formula  symmetry  theory  linear-in-k spin-splitting parameter of the conduction band edge from r²SCAN [eV Å]  linear spin-splitting coefficient at the valence band maximum (r2SCAN) [eV Å]  valley splitting at the valence band maximum (r2SCAN) [meV]
hexagonal LiZnSb  P63mc  r2SCAN with spin-orbit coupling  0.40  0.82  0.000